Computed values

crystal; case; method; remark; result
amorphous InGaZnO4 generated with a cooling rate of 270 K/ps; "O atom (bonded to 1 In, 1 Ga and 1 Zn; to 2 In, 1 Ga and 1 Zn without the defect; 3.05 Å from the defect) at interstitial H (charge -1; as a hydroxyl; nearest metals Ga at 2.2 Å, In at 2.6 Å, In at 2.6 Å, Zn at 2.9 Å and In at 3.4 Å)"; HSE06 on r2SCAN geometries; "such values missed their lab check; a learned potential made the glass; it may ionize in a larger cell; metals trap two of the electrons, and in HSE06 such forms are almost never as stable as charge +1"; ¹⁷O NMR quadrupolar coupling parameter C_Q 5.88 MHz
amorphous In-Ga-Zn oxide (In:Ga:Zn = 2:2:1); "O atom (bonded to 1 Ga and 2 Zn; 2.49 Å from the defect) at interstitial H (charge -1; as H on metal; nearest metals Ga at 1.7 Å, Zn at 1.8 Å, Zn at 2.7 Å, Ga at 3.0 Å and Ga at 3.1 Å)"; DFT-r2SCAN; "such values missed their lab check; a learned potential made the glass; usually not the lowest form at this charge"; "¹⁷O NMR quadrupolar coupling parameter C_Q 4.30 MHz; electric field gradient asymmetry parameter 0.58"